Calculated properties

c-In2O3, Ca_{In}, charge 0, spin 1/2, on the In site with 6 O at a mean 2.18 Å, about C1 symmetry, nucleus: In with 6 O at 2.13 to 2.29 Å, 4.83 Å from the atom with the most spin / PBEsol on HSE06 geometries (remark: a lower, rearranged state exists; the isotropic part lacks core polarization) / Fermi contact hyperfine parameter a of ¹¹⁵In: -61.9 MHz / ¹¹⁵In dipolar hyperfine coupling T (A∥ = A_iso + 2T): 2.41 MHz